Computed values

crystal, space group, functional, result
TlPb2NpBr8, P2/m, r²SCAN+rVV10 shifted to the HSE06 gap, refractive index at long wavelengths 2.00; electronic permittivity 4.00; refractive index at 589 nm 2.07; birefringence at long wavelengths 0.042; birefringence at 589 nm 0.052; Abbe number 19
ordered Mg0.25Cd0.25Zn0.5Te, I-42m, r²SCAN shifted to the HSE06 gap + SOC, refractive index at long wavelengths 2.60; electronic permittivity 6.74; refractive index at 589 nm 2.91; birefringence at long wavelengths 0.001; birefringence at 589 nm 0.017; onset of direct absorption at 1 per μm 2.13 eV
Li3PaV2S6, C2/m, r²SCAN shifted to the HSE06 gap, refractive index at long wavelengths 2.61; electronic permittivity 6.82; refractive index at 589 nm 2.93; birefringence at long wavelengths 0.319; birefringence at 589 nm 0.540; onset of direct absorption at 1 per μm 2.48 eV
CoN2F2, P-3m1, r²SCAN+rVV10 shifted to the HSE06 gap, refractive index at long wavelengths 1.46; electronic permittivity 2.14; refractive index at 589 nm 1.47; birefringence at long wavelengths 0.078; birefringence at 589 nm 0.079; Abbe number 89